At the r2SCAN ΔSCF on r2SCAN+rVV10 geometries level, an N atom (in C8H25N4Zr; bonded to H, 2 C and Zr; donating an H bond to O) of reacted Zr(NMe2)4 (turned into C8H25N4Zr (with H from the slab, on O)) on SiO2(0001) (α-quartz, 9.7 geminal silanols/nm²) (θ = 0.70 nm⁻²) (remark: not checked against measurements; other products may be lower) shows a core-level N 1s binding-energy shift (relative to N bonded to 2 C and Zr in gaseous Zr(NMe2)4) of 2.35 eV, an initial-state part of the N 1s shift (relative to N bonded to 2 C and Zr in gaseous Zr(NMe2)4) of 2.35 eV and a final-state (screening) part of the N 1s shift (relative to N bonded to 2 C and Zr in gaseous Zr(NMe2)4) of 0.00 eV. According to r2SCAN ΔSCF on r2SCAN+rVV10 geometries, an N atom (in C2H6N; bonded to 2 C, and to Ir of the surface) of reacted ZrCp(NMe2)3 (split into C9H17N2Zr (on Ir) and C2H6N (on Ir)) on clean Ir(111) (θ = 0.98 nm⁻²) (remark: not checked against measurements; other products may be lower) has a core-level N 1s binding-energy shift (relative to N bonded to 2 C and Zr in gaseous ZrCp(NMe2)3, after adding the adsorbate-free surface's work function) of 0.49 eV, an initial-state part of the N 1s shift (relative to N bonded to 2 C and Zr in gaseous ZrCp(NMe2)3, after adding the adsorbate-free surface's work function) of 3.44 eV and a final-state (screening) part of the N 1s shift (relative to N bonded to 2 C and Zr in gaseous ZrCp(NMe2)3, after adding the adsorbate-free surface's work function) of -2.95 eV. According to r2SCAN ΔSCF, a defect pair of an interstitial H atom and N replacing Se in 2H-WSe2 (2H polytype, at the measured lattice, charge 0, atom: N with 1 H at 1.02 Å and 3 W at 2.10 Å, part of the defect) (remark: such values missed their lab check) has a core-level N 1s binding-energy shift (relative to N on Se's site at charge -1) of 1.87 eV, an initial-state part of the N 1s shift (relative to N on Se's site at charge -1) of 1.31 eV and a final-state (screening) part of the N 1s shift (relative to N on Se's site at charge -1) of 0.56 eV. At the r2SCAN ΔSCF on HSE06 geometries level, an N atom (bonded to 3 Si at 1.72 to 1.75 Å; 3.2 Å from the defect's centre; 3.3 Å into the amorphous Si3N4 from the interface at the Ga face (0001) of GaN) at an N vacancy (charge +1; 3.7 Å into the amorphous Si3N4 from the interface at the Ga face (0001) of GaN) in a stack of GaN with Si3N4 films on its polar faces (remark: atoms' shifts narrowly missed their lab check; one small model of the interface; includes a wider rearrangement of the stack) shows a core-level N 1s binding-energy shift (relative to the same atom without the defect) of -0.05 eV. According to r2SCAN ΔSCF on r2SCAN+rVV10 geometries, an N atom (in C9H24HfN3; bonded to 2 C and Hf) of the adsorbed product of the step Hf(NEtMe)4 → Hf(NEtMe)3* + NEtMe* on Ge(100)-p(2×2) (clean, buckled dimers) (θ = 0.78 nm⁻²) (remark: not checked against measurements; the product may have lower forms) has a core-level N 1s binding-energy shift (relative to N bonded to 2 C and Hf in gaseous Hf(NEtMe)4) of 0.31 eV, an initial-state part of the N 1s shift (relative to N bonded to 2 C and Hf in gaseous Hf(NEtMe)4) of 1.86 eV and a final-state (screening) part of the N 1s shift (relative to N bonded to 2 C and Hf in gaseous Hf(NEtMe)4) of -1.55 eV. According to r2SCAN ΔSCF on HSE06 geometries, an N atom (bonded to 3 Si at 1.62 to 1.75 Å; 1.6 Å from the defect's centre; 6.2 Å into the amorphous Si3N4 from the interface) at a Si dangling bond (backed by three N) (charge +1; 6.4 Å into the amorphous Si3N4 from the interface) in a stack of SiO2 on Si3N4 (model 2) (remark: atoms' shifts narrowly missed their lab check; one small model of the interface) has a core-level N 1s binding-energy shift (relative to the mean line inside the amorphous Si3N4 without the defect) of 0.93 eV. At the r2SCAN ΔSCF on r2SCAN+rVV10 geometries level, an N atom (in C5H16NSi2; bonded to H and 2 Si, and to W of the surface) of reacted SiMe3(NHSiMe3) (split into C5H16NSi2 (on W) and CH3 (on W)) on clean W(110) (θ = 0.88 nm⁻²) (remark: not checked against measurements; other products may be lower) shows a core-level N 1s binding-energy shift (relative to N bonded to H and 2 Si in gaseous SiMe3(NHSiMe3), after adding the adsorbate-free surface's work function) of 0.06 eV, an initial-state part of the N 1s shift (relative to N bonded to H and 2 Si in gaseous SiMe3(NHSiMe3), after adding the adsorbate-free surface's work function) of 2.61 eV and a final-state (screening) part of the N 1s shift (relative to N bonded to H and 2 Si in gaseous SiMe3(NHSiMe3), after adding the adsorbate-free surface's work function) of -2.55 eV. According to PBEsol ΔSCF on r2SCAN+rVV10 geometries, an N atom (in C6H18HfN3; bonded to 2 C and Hf; one of 2 alike) of the adsorbed product of the step Hf(NMe2)4 → Hf(NMe2)3* + NMe2* on (0001) face of ruthenium with 25% of its hcp hollows filled by oxygen in a 2×2 superstructure (θ = 0.99 nm⁻²) (remark: not checked against measurements; the product may have lower forms; the hole is probably overscreened in this small cell) has a core-level N 1s binding-energy shift (relative to N bonded to 2 C and Hf in gaseous Hf(NMe2)4, after adding the adsorbate-free surface's work function) of 0.05 eV. At the r2SCAN ΔSCF level, a defect pair of a N monovacancy and Mg replacing Si in beta-Si3N4 in P63/m (charge +1, on the N site with 3 Si at 1.73 Å, atom: N with 2 Si at 1.65 to 1.66 Å and 1 Mg at 1.90 Å, 1.9 Å from the defect) (remark: such values missed their lab check) shows a core-level N 1s binding-energy shift (relative to the same site in the perfect crystal) of -1.24 eV, a core-level N 1s binding-energy shift (relative to the mean over N's sites in the perfect crystal) of -1.14 eV, an initial-state part of the N 1s shift (relative to the same site in the perfect crystal) of -1.24 eV and a final-state (screening) part of the N 1s shift (relative to the same site in the perfect crystal) of 0.00 eV. At the PBEsol ΔSCF on HSE06 geometries level, an N atom (bonded to 3 Ga at 1.91 to 2.00 Å and 1 Al at 1.92 Å; 2.4 Å from the defect's centre; 0.7 Å into the GaN from the interface at the N face (000-1) of GaN) at interstitial H (charge -1; 2.2 Å into the GaN from the interface at the N face (000-1) of GaN) in a stack of Al2O3 on (0001) GaN (remark: atoms' shifts narrowly missed their lab check; one small model of the interface; the glass has partly ordered) shows a core-level N 1s binding-energy shift (relative to the same atom without the defect) of -0.80 eV, an initial-state part of the N 1s shift (relative to the same atom without the defect) of -0.78 eV and a final-state (screening) part of the N 1s shift (relative to the same atom without the defect) of -0.02 eV. According to HSE06 ΔSCF, an N atom (bonded to 1 Al at 1.89 Å and 3 Ga at 1.95 Å; 5.1 Å from the defect's centre; 4.2 Å into the Al0.25Ga0.75N from the interface at the N face (000-1) of GaN) at an N vacancy (charge 0; spin moment 1 μB; 0.9 Å into the GaN from the interface at the N face (000-1) of GaN) in a stack of pseudomorphic Al0.25Ga0.75N on GaN(0001) (remark: atoms' shifts narrowly missed their lab check; one small model of the interface; the alloy is an ordered stand-in; the mean of any spin-split line; includes this model's interface dipole) has a core-level N 1s binding-energy shift (relative to the mean line inside the GaN without the defect) of -0.09 eV. At the PBEsol ΔSCF on r2SCAN+rVV10 geometries level, an N atom (bonded to 2 H and C, and to Hf of the surface; donating an H bond to O) of intact adsorbed aniline on hydroxyl-covered monoclinic HfO2(-111) with OH densities of 2.3 nm⁻² (terminal) and 2.3 nm⁻² (bridging) (θ = 0.76 nm⁻²) (remark: not checked against measurements) shows a core-level N 1s binding-energy shift (relative to N bonded to 2 H and C in gaseous aniline) of -0.52 eV. According to HSE06 ΔSCF on r2SCAN geometries, a defect pair of a N interstitial and a N interstitial in wurtzite GaN in P63mc (charge 0, atom: N with 4 Ga at 1.86 to 2.03 Å, 2.5 Å from the defect) (remark: such values missed their lab check) has a core-level N 1s binding-energy shift (relative to the perfect crystal) of -0.48 eV. At the PBEsol ΔSCF on r2SCAN geometries level, C on N's site in h-BN in P63/mmc (at the measured lattice, charge -1, atom: N with 3 B at 1.42 to 1.47 Å, 2.5 Å from the defect) (remark: such values missed their lab check) shows a core-level N 1s binding-energy shift (relative to the perfect crystal) of -1.28 eV. According to r2SCAN ΔSCF on r2SCAN+rVV10 geometries, an N atom (in C6H6N; bonded to H and C, and to Zr of the surface) of the adsorbed product of the step OH* + aniline → NHPh* + H2O on ZrO2(-111) (monoclinic, hydroxylated, bridging OH at 4.5 nm⁻²) (θ = 0.75 nm⁻²) (remark: not checked against measurements; the product may have lower forms) has a core-level N 1s binding-energy shift (relative to N bonded to 2 H and C in gaseous aniline) of -3.31 eV, an initial-state part of the N 1s shift (relative to N bonded to 2 H and C in gaseous aniline) of -1.09 eV and a final-state (screening) part of the N 1s shift (relative to N bonded to 2 H and C in gaseous aniline) of -2.22 eV. At the r2SCAN ΔSCF on r2SCAN+rVV10 geometries level, an N atom (bonded to 2 C and Sn, and to Al of the surface; N-C 1.47 Å, N-Sn 2.45 Å, N-surface Al 1.98 Å; one of 2 alike) of intact adsorbed Sn(NMe2)4 on pristine NiAl (110) facet (θ = 1.08 nm⁻²) (remark: not checked against measurements; partly dissociated, with a bond stretched by over 18%) shows a core-level N 1s binding-energy shift (relative to N bonded to 2 C and Sn in gaseous Sn(NMe2)4, after adding the adsorbate-free surface's work function) of -0.66 eV, an initial-state part of the N 1s shift (relative to N bonded to 2 C and Sn in gaseous Sn(NMe2)4, after adding the adsorbate-free surface's work function) of 1.53 eV and a final-state (screening) part of the N 1s shift (relative to N bonded to 2 C and Sn in gaseous Sn(NMe2)4, after adding the adsorbate-free surface's work function) of -2.19 eV.